Simulation summary

| Compound | Functional | Remark | Ea relative to separately adsorbed reactants [eV] |
|---|---|---|---|
| surface reaction RuOF4(ads) + Al(ads) → RuOF3(ads) + AlF(ads) on Ru(0001) | optB88-vdW//rev-vdW-DF2 | the same calculation in rev-vdW-DF2 missed its lab check; a lower minimum lies just before the saddle; further bonds break past the saddle; the top lies below the separated reactants or products | -0.75 |
| surface reaction CH2CH(ads) + O(ads) → CH2C(ads) + OH(ads) on Mo(110) | RPBE//rev-vdW-DF2 | - | 1.51 |